Simulation summary

crystal	system	functional	remark	result
BH3(ads) → BH2(ads) + H(ads) on Mo(110) at an O precoverage of 10.7 nm⁻²	slab cell with a surface area of 1.12 nm²	r²SCAN+rVV10//rev-vdW-DF2	the same calculation in rev-vdW-DF2 missed its lab check on clean surfaces' barriers; the layer rearranges into a higher form than its reference, and a lower one may exist; the layer rearranges into a lower form than its reference; the layer has a lower arrangement that the search missed	reverse activation barrier from the separately adsorbed products 0.35 eV
the reaction H2O* + O* → 2 OH* on Si-terminated NbSi2(10-12) precovered with 13.7 O per nm²	1.53 nm² cell	rev-vdW-DF2	this method missed its lab check on clean surfaces' barriers; the surface itself rearranges; the layer has a lower arrangement that the search missed; the layer rearranges into a higher form than its reference, and a lower one may exist; may include a further rebuilding of the surface; the barrier may be too low, as DFT didn't follow the whole path	reverse activation barrier from the separately adsorbed products 2.81 eV
reaction SiH4* + Cl* → SiH3* + HCl* on Ni/Si-terminated NiSi(111) precovered with 6.9 Cl per nm²	slab cell with a surface area of 1.16 nm²	r²SCAN+rVV10//rev-vdW-DF2	the same calculation in rev-vdW-DF2 missed its lab check on clean surfaces' barriers; the surface itself rearranges; DFT didn't follow the whole path	reverse activation barrier from the separately adsorbed products 1.22 eV
reaction SiH3Cl* → SiH2Cl* + H* on Si-terminated PtSi(011) (axes b < a < c) precovered with 6.3 Cl per nm²	slab cell with a surface area of 1.58 nm²	RPBE//rev-vdW-DF2	the surface itself rearranges	reverse activation barrier from the separately adsorbed products 0.80 eV
step Si2H6* + Cl* → SiH3SiH2* + HCl* on Ru(0001) with a preadsorbed Cl coverage of 5.9 nm⁻²	slab cell with a surface area of 1.02 nm²	optB88-vdW//rev-vdW-DF2	the same calculation in rev-vdW-DF2 missed its lab check on clean surfaces' barriers; an adsorbate has partly split; the barrier may be too high, as the path starts above the reactants' lowest state; a lower path, on which other bonds change too, may exist; the barrier may be too low, as DFT didn't follow the whole path	reverse activation barrier from the separately adsorbed products 1.33 eV
reaction H2* → 2 H* on Si-terminated Mo3Si(110) precovered with 17.7 H per nm²	slab cell with a surface area of 1.35 nm²	r²SCAN+rVV10//rev-vdW-DF2	the same calculation in rev-vdW-DF2 missed its lab check on clean surfaces' barriers; the layer rearranges into a higher form than its reference, and a lower one may exist; an adsorbed state may be short-lived; the search may have missed a lower arrangement of the layer	reverse activation barrier from the separately adsorbed products 0.30 eV
reaction CO* → C* + O* on Al-terminated RuAl(100) precovered with 11.2 CO per nm²	slab cell with a surface area of 1.07 nm²	optB88-vdW//rev-vdW-DF2	the same calculation in rev-vdW-DF2 missed its lab check on clean surfaces' barriers; an adsorbed state may be short-lived; the layer rearranges into a higher form than its reference, and a lower one may exist; the surface itself rearranges	reverse activation barrier from the separately adsorbed products 1.56 eV
SiH2I2(a) → SiH2I(a) + I(a) on Si-terminated t-WSi2(112) predosed to a coverage of 6.4 Br atoms/nm²	slab cell with a surface area of 1.24 nm²	r²SCAN+rVV10//rev-vdW-DF2	the same calculation in rev-vdW-DF2 missed its lab check on clean surfaces' barriers; the surface itself rearranges; the layer rearranges into a higher form than its reference, and a lower one may exist; the layer has a lower arrangement that the search missed	reverse activation barrier from the separately adsorbed products 1.53 eV
AlH(CH3)2(ad) → Al(CH3)2(ad) + H(ad) on Al/Ni-terminated NiAl(110) precovered with 22.4 × 10¹⁴ Ni atoms/cm²	slab cell with a surface area of 0.94 nm²	optB88-vdW//rev-vdW-DF2	the same calculation in rev-vdW-DF2 missed its lab check on clean surfaces' barriers; an adsorbed state may be short-lived	reverse activation barrier from the separately adsorbed products 0.30 eV
bond scission step AlCl2* → AlCl* + Cl* on the Al/Co-terminated (110) facet of CoAl at an initial coverage of 5.5 P* per nm²	slab cell with a surface area of 0.91 nm²	rev-vdW-DF2	this method missed its lab check on clean surfaces' barriers; the saddle has no imaginary mode on a rigid slab; the surface itself rearranges	reverse activation barrier from the separately adsorbed products 0.18 eV; energy of the transition state less that on the clean surface, both relative to the gas 0.77 eV
reaction Ir(Me-amd)(CO)* → Ir(Me-amd)* + CO* on Si-terminated IrSi(011) (axes b < a < c) precovered with 15.3 Si per nm²	1.57 nm² cell, Me-amd: N,N'-dimethylacetamidinate	RPBE//rev-vdW-DF2	the surface itself rearranges; the layer rearranges into a higher form than its reference, and a lower one may exist; the layer is metastable	reverse activation barrier from the separately adsorbed products 0.80 eV
cleavage of NH3* into NH2* and H* on CsCl-structured RuSi(110) with Ru/Si termination and 6.2 preadsorbed N per nm²	slab cell with a surface area of 0.97 nm²	RPBE//rev-vdW-DF2	the surface itself rearranges; an adsorbed state may be short-lived	reverse activation barrier from the separately adsorbed products 0.70 eV